Calculated properties

Within DFT-PBEsol, RbKS₃ [No. 36] (under uniaxial strain of -1.5% in the [001] direction) is found to have a minimum optical phonon frequency ω_min at the Γ point (imaginary modes negative) of 53.29 cm⁻¹, an average high-frequency dielectric constant of 4.259 and a polarization-averaged long-wavelength refractive index of 2.064.
Within DFT-r2SCAN, Th₃Si₂ [No. 127] ((100) biaxial strain, ε = +1%) is found to have a minimum optical phonon frequency ω_min at the Γ point (imaginary modes negative) of 65.00 cm⁻¹.
ZnSnN₂ [No. 160] was studied in DFT-PBEsol, where its minimum optical phonon frequency ω_min at the Γ point (imaginary modes negative) equals 91.33 cm⁻¹.
CaSnO2 [P4mm] (on the lattice of PbSnO2) was studied in PBE+D3(BJ), where its minimum optical phonon frequency ω_min at the Γ point (imaginary modes negative) equals 154.7 cm⁻¹.
Within PET-MAD-S 1.6 (machine-learned potential), BaBi₂ [No. 191] is found to have a minimum optical phonon frequency ω_min at the Γ point (imaginary modes negative) of 13.92 cm⁻¹.
Within revPBE, rock-salt TiN [No. 225] ((001) biaxial strain, ε = -4.5%) is found to have a minimum optical phonon frequency ω_min at the Γ point (imaginary modes negative) of 419.8 cm⁻¹.
Within DFT (LDA), β-Bi₂Pd is found to have a minimum optical phonon frequency ω_min at the Γ point (imaginary modes negative) of 44.62 cm⁻¹.
A nanosheet of WSSe (isotropic in-plane strain of +3%) was studied in MACE-MPA-0 (machine-learned potential), where its minimum optical phonon frequency ω_min at the Γ point (imaginary modes negative) equals 169.4 cm⁻¹.